| Compound | Case | Method | Remark | ¹⁷O quadrupolar coupling constant C_Q [MHz] |
|---|---|---|---|---|
| non-crystalline InGaZnO₄ | O atom (bonded to 1 In, 1 Ga and 2 Zn at 1.97 to 2.21 Å), pristine, quenched model 6 | LAK on r2SCAN geometries | such values missed their lab check; a learned potential made the glass | 1.40 |